DFT results

PET-MAD-S 1.6 (machine-learned potential) predicts that Ti2V2C3N (Cmmm) has a mean atomic volume of 9.5 Å3/atom.

DFT-PBEsol predicts that HfGaSe (P4/nmm) has a formation energy from the elements of -0.91 eV atom⁻¹.

DFT-r2SCAN gives MgAuCu2 (I-4m2) a phonon resistivity ρph perpendicular to c at T = 300 K of 4.215 uOhm cm, a phonon resistivity ρph parallel to c at T = 300 K of 3.860 uOhm cm, an electron-phonon coupling constant λ of 0.234 and an average distance an electron travels between collisions at 300 K of 20.87 nm.

MS2 predicts that HfRu3B (Pm-3m) has a formation energy from the elements of -0.46 eV atom⁻¹.

DFT-PBEsol gives WSbO4 (Pnc2) a DOS within ~0.4 eV of EF of 0.337 states/eV per atom and a maximum zone-centre vibrational frequency of the computational cell of 927.0 cm^-1.

DFT-PBEsol predicts that ordered Rb0.5K0.5SbS2 (C2) (-0.8% (001) biaxial strain) has a calculated minimum direct band gap of 1.574 eV.

N12 gives Ag2ZnTiTe4 (I-4) a mean atomic volume of 30.2 Å3/atom.

DFT (LDA) predicts that HCoO2 (Cmc21) (remark: doubtful: it includes the strain energy of another functional's geometry) has a formation energy from the elements of -1.32 eV atom⁻¹.

DFT-HSE06 predicts that Nb3Fe (Fm-3m) (remark: doubtful: a missing or small moment may come from starting with too little spin, or none; without LO-TO splitting) has a top zone-centre optical mode of 249 cm^-1.

DFT (LDA) predicts that Au2Si (Fm-3m) has a DOS within ~0.2 eV of EF of 0.368 states/eV per atom and a Fermi-surface average of vF of 11.36 10⁵ m/s.

HSEsol gives MgSO4 (anhydrous magnesium sulfate) (I41/amd) a calculated minimum direct band gap of 7.918 eV.

DFT-r2SCAN gives PdGaSn (F-43m) (keeping the PdAlSn lattice) a DOS within ~0.2 eV of EF of 0.311 states/eV per atom and a Fermi-surface average of vF of 11.04 10⁵ m/s.